DFT results

## Ba6Bi3S2 (space group I4/mmm)
MACE-MPA-0 (machine-learned potential) results
remark: without LO-TO splitting
highest zone-center phonon frequency: 216 cm-1

## C2H2Cl4 (space group P2_1/c), pressurized to 1.5 GPa
SevenNet-l3i5+D3(BJ) (machine-learned potential) results
remark: without LO-TO splitting
highest zone-center phonon frequency: 3136 cm-1

## ordered LuW0.5Mo0.5 (space group P4mm)
MACE-MPA-0 (machine-learned potential) results
remark: without LO-TO splitting
highest zone-center phonon frequency: 156 cm-1

## Mn2PtPdNi2 (space group P4/mmm)
DFT-PBEsol results
remark: without LO-TO splitting
highest zone-center phonon frequency: 263 cm-1

## rosiaite-type lead metaantimonate, pressurized to 7.5 GPa
DFT-PBEsol results
remark: without LO-TO splitting
highest zone-center phonon frequency: 670 cm-1

## Ca4Au3Sb (space group I4/mmm)
PET-MAD-S 1.6 (machine-learned potential) results
remark: without LO-TO splitting
highest zone-center phonon frequency: 218 cm-1

## SrCuSb (space group P4/nmm)
SevenNet-0 (machine-learned potential) results
remark: without LO-TO splitting
highest zone-center phonon frequency: 138 cm-1

## ScTi3N4 (space group P6_3/mmc)
DFT-PBEsol results
remark: without LO-TO splitting
highest zone-center phonon frequency: 635 cm-1

## Pb4SiGe3 (space group R3m)
SevenNet-l3i5 (machine-learned potential) results
remark: doubtful: it relaxed to a cell whose proportions differ from the given one's by over 8%; without LO-TO splitting
highest zone-center phonon frequency: 318 cm-1

## Pb3ZnSe4 (space group P-43m)
PET-OMat-S (machine-learned potential) results
remark: without LO-TO splitting
highest zone-center phonon frequency: 153 cm-1

## CaSb2O4 (space group I4/mmm)
SevenNet-0 (machine-learned potential) results
remark: without LO-TO splitting
highest zone-center phonon frequency: 763 cm-1

## Rh4Pt6Ni2CuAu3 (space group P1)
MACE-MPA-0 (machine-learned potential) results
remark: without LO-TO splitting
highest zone-center phonon frequency: 208 cm-1

## MoMnGe (space group P-62m)
PET-OMat-S (machine-learned potential) results
remark: doubtful: it relaxed to a cell whose proportions differ from the given one's by over 8%; without LO-TO splitting
highest zone-center phonon frequency: 338 cm-1

## BaZnBiH (space group P3m1)
PET-OMat-S (machine-learned potential) results
remark: without LO-TO splitting
highest zone-center phonon frequency: 1177 cm-1

## CuPd4Se (space group C2/m)
MACE-MPA-0 (machine-learned potential) results
remark: without LO-TO splitting
highest zone-center phonon frequency: 178 cm-1

## U2Cu4Sb5 (space group I4/mmm)
PET-OMat-S (machine-learned potential) results
remark: without LO-TO splitting
highest zone-center phonon frequency: 197 cm-1